Compound  Space group  System  Method  Remark  Result
ordered MgS0.5Se0.5  P-4m2  +1% uniaxial strain along [110], other dimensions held  PBEsol  without LO-TO splitting  highest zone-center phonon 321 cm-1
ordered Na0.5Li0.5Cl  P4/mmm  -  PBE  -  electron effective mass 0.43 m_e
silica  Fd-3m  -2.4% uniaxial strain along [001]  PBE+D3(BJ)  doubtful  hole mass (harmonic mean over directions) 1.311 m_e
strontium zirconium ruthenium oxide (Sr2ZrRuO6)  I4/m  -2% biaxial strain in the (001) plane  PBEsol  -  density of states within about 0.2 eV of the Fermi level 0.260 states/eV per atom; spin polarisation near the Fermi level -93.43 %; largest spin moment on one atom 1.041 μB; energy relative to the unstrained cell 11.21 meV/atom; mean in-plane stress, positive in tension -6.900 GPa
intermetallic LuPrSn6  P4/mmm  +0.8% biaxial strain in the (001) plane  SevenNet-0 (machine-learned potential)  -  volume 26.8 Å³/atom
AlB5As6  P-6m2  -  PET-OMAD-S+D3(BJ) (machine-learned potential)  -  formation energy 0.73 eV/atom
intermetallic PtZnAl  F-43m  -  rSCAN  -  theoretical band gap 0.00 eV
chalcopyrite lithium indium diselenide  -  -  MACE-MPA-0 (machine-learned potential)  -  volume 26.9 Å³/atom
tin lead silicide (Sn3Pb3Si2)  P3m1  -  PBEsol+SOC  doubtful: it includes the strain energy of another functional's geometry  formation energy 0.30 eV/atom
SbTe  Fm-3m  -  revTPSS  doubtful  density of states within about 0.2 eV of the Fermi level 0.730 states/eV per atom; mean Fermi velocity 12.45 10⁵ m/s
tungsten molybdenum silicide (W2MoSi6)  C222  +3% biaxial strain in the (001) plane  HSE06  -  theoretical smallest direct gap 0.723 eV
bismuth tellurochloride  P63mc  -  revPBE+D3(BJ)  without LO-TO splitting  highest zone-center phonon 205 cm-1